| formula | space group | case | functional | remark | result |
|---|---|---|---|---|---|
| Bi2 Hf3 | No. 166 | - | OFR2 | - | N(E) within ~0.2 eV of E_F 0.586 states/eV per atom |
| ZrWSn2S8 | C2/m | - | HSE06 | - | V/N 23.5 Å³/atom |
| Na1 Se1 Te1 Y1 | No. 24 | +1.6% biaxial strain parallel to (001) | r²SCAN | - | ε_s 11.1 |
| Mg3InN3 | P4/mmm | - | HSE06 | without LO-TO splitting | ω_max(Γ) 695 cm^-1 |
| Mo5 Ta1 W2 | No. 139 | - | HISS | - | minimum optical phonon frequency ω_min at the Γ point (imaginary modes negative) 126.3 cm^-1 |
| ordered Sn0.2Ge0.4Si0.4 | No. 44 | - | r2SCAN+SOC | - | V/N 23.9 Å³/atom |
| Nb1 Ni2 | No. 63 | -0.8% biaxial strain parallel to (001) | r²SCAN | - | V/N 12.9 Å³/atom |
| BeLi2Br4 | I-42m | - | PET-OMAD-S (machine-learned potential) | - | V/N 25.9 Å³/atom |
| Ca5 Se6 Sr1 | No. 12 | - | r²SCAN | - | V/N 26.9 Å³/atom |
| Hg2 Mg1 Se3 | No. 36 | - | PBEsol | - | G_H 13.74 GPa; polycrystalline Young's modulus (Hill) 37.71 GPa; highest zone-center phonon frequency of the computed cell 274.7 cm^-1; VRH Poisson's ratio 0.372; polycrystalline longitudinal sound velocity 3.205 km/s; S-wave velocity of the polycrystalline material 1.446 km/s |
| As2 Ga3 P1 | No. 119 | -1.2% biaxial strain parallel to (001) | WC | - | V/N 21.9 Å³/atom |
| Fe1 Rb1 Se2 | No. 15 | -0.8% biaxial strain parallel to (010) | LDA | - | net magnetization 0.00 μB/atom |
| P1 Pd1 Y1 | No. 216 | - | PET-OMAD-S+D3(BJ) (machine-learned potential) | - | enthalpy of formation -1.09 eV per atom |
| K3Mg2BiO6 | C2/m | - | HSE06 | - | computed energy band gap 3.71 eV |
| Ca2 O6 Sr1 W1 | No. 12 | - | HSE06 | - | electron effective mass m* 1.06 m0 |
| F8 Si1 Sr2 | No. 12 | +2% [001] uniaxial strain | SevenNet-l3i5 (machine-learned potential) | without LO-TO splitting | ω_max(Γ) 784 cm^-1 |